DFT results

Calculations on a neutral Be interstitial in BeAgVO4 (space group I-4) (35-atom cell) with r2SCAN (remark: doubtful: a label or description may not fit the structure that was computed) yield a maximum atomic displacement in the host lattice of 2.915 angstrom.
With r2SCAN+D4, we obtain for a substitutional Cu impurity at the Mg site (4-fold site) in Mg2SiO4 (space group Cmc2_1) (1 in 20) a net spin magnetic moment per cell of 1 Bohr magnetons and a largest local spin magnetic moment μ_spin of 0.662 Bohr magnetons.